| Compound | Symmetry | Method | Magnetization M [μ_B/atom] |
|---|---|---|---|
| intermetallic Nb₆AgBi | Pm3̄ | r²SCAN | 0.00 |